{"formula": "BHBr* → BH* + Br* on Mo(110)", "xc": "rev-vdW-DF2", "B–Br distance in the transition state, breaking bond [Å]": 2.15, "magnitude of the imaginary vibrational wavenumber at the saddle point, slab kept rigid [cm⁻¹]": 30, "net charge on the adsorbate at the saddle point (Bader partitioning) [e]": -0.82, "zero-point energy correction to the forward activation energy [eV]": -0.02}